Computed values

ordinary bond between two Si atoms near the boundary between SiO2 and Si0.75Ge0.25(001) epitaxially strained to Si, 1.6 Å into the Si0.75Ge0.25 from interface 1, total charge 0, reaction: Si-Si + HF → Si-F + H-Si by HSE06 (remark: one path at one site in one model; the products have a lower arrangement; not checked against measurements) => E_FS relative to neutral site + HF(g) 0.30 eV
near-interfacial oxygen vacancy in the SiO2/Si(001) system, 0.0 Å into the Si from interface 1, total charge 0, reaction: Si-Si + HF → Si-F + H-Si by RPBE (remark: one path at one site in one model; an end point may not be fully relaxed; the path dips below its end; not checked against measurements) => E_FS relative to neutral site + HF(g) 0.52 eV
near-interfacial oxygen vacancy in the GeO2/Ge(001) system, 0.6 Å into the amorphous GeO2 from interface 1, total charge 0, reaction: Ge-Ge + HF → Ge-F + H-Ge by HSE06 (remark: one path at one site in one model; the bonds that change differ from those named; may include a change elsewhere in the stack; the products have a lower arrangement; not checked against measurements) => E_FS relative to neutral site + HF(g) -0.89 eV
ordinary Hf–O bond in the vicinity of the interface of amorphous HfO2 on amorphous InGa3Zn2O8, 1.6 Å into the amorphous HfO2 from interface 2, total charge 0, reaction: Hf-O + HF → Hf-F + H-O by r2SCAN (remark: one path at one site in one model; not checked against measurements) => E_FS relative to neutral site + HF(g) -0.51 eV